DFT results

PET-OMAD-S (machine-learned potential) predicts that Zr8N8TeSe3 (#44) has an E_f of -1.7 eV/atom.
GGA-PBEsol gives MgSc5Se6 (#12) an E_f of -1.6 eV/atom.
r2SCAN+D3(BJ) gives AlInGa3P5 (Cm) (remark: doubtful: it includes the strain energy of another functional's geometry) an E_f of -0.5 eV/atom.
r²SCAN gives Ti4CrWGa4 (P4/m) an E_f of -0.4 eV/atom.
r²SCAN predicts that HfTiNi (#62) has an E_f of -0.3 eV/atom.
PET-OMat-S (machine-learned potential) predicts that La3Cu4Al2In2 (#42) has an E_f of -0.3 eV/atom.
r²SCAN gives BaPt4In6 (#121) an E_f of -0.7 eV/atom.
GGA-PBEsol gives Sc2Ni3Si (#194) an E_f of -0.8 eV/atom.
PET-OMat-S (machine-learned potential) gives Al2Mo3W2 (#166) an E_f of -0.1 eV/atom.
r2SCAN+SOC predicts that Au2PdSn (I-4m2) has an E_f of -0.2 eV/atom.
r2SCAN+D3(BJ) predicts that In4TeSe2S (#10) has an E_f of -0.6 eV/atom.
GGA-PBEsol gives La8AgGa2 (C2/m) an E_f of -0.3 eV/atom.
DFT-LDA predicts that AlGaN2 (#156) (remark: doubtful: it includes the strain energy of another functional's geometry) has an E_f of -1.2 eV/atom.
vdW-DF2 gives Ni4Au2Sn7 (#12) (remark: doubtful: it includes the strain energy of another functional's geometry) an E_f of 0.2 eV/atom.
MS0 predicts that Ni2Cu7 (#189) (remark: doubtful: it includes the strain energy of another functional's geometry) has an E_f of 0.1 eV/atom.
DFT-LDA gives a freestanding sheet of Hf3SSe2Te3 (#146) (1 layer thick) (remark: doubtful: it includes the strain energy of another functional's geometry) an E_f of -1.1 eV/atom.
revTPSS gives ZnWSe4 (#30) (remark: doubtful: it includes the strain energy of another functional's geometry) an E_f of -0.1 eV/atom.
HSE predicts that orthorhombic Ti3Sn (remark: doubtful: it includes the strain energy of another functional's geometry) has an E_f of -0.3 eV/atom.
r²SCAN predicts that CdAl4AsP3S (#6) has an E_f of -0.7 eV/atom.
HSE predicts that SrAuP (#187) (remark: doubtful: it includes the strain energy of another functional's geometry) has an E_f of -0.9 eV/atom.
MACE-MPA-0 (machine-learned potential) predicts that La2In2Zn2TeSe5 (#6) has an E_f of -1.1 eV/atom.
GGA-PBEsol predicts that Pb8Sn2Se3S3Te4 (#38) has an E_f of -0.4 eV/atom.
MS1 predicts that Pb2SnSTe2 (P3m1) (remark: doubtful: it includes the strain energy of another functional's geometry) has an E_f of -0.3 eV/atom.
HSE predicts that NbCo4Al5 (P4/mmm) (remark: doubtful: it includes the strain energy of another functional's geometry) has an E_f of -0.4 eV/atom.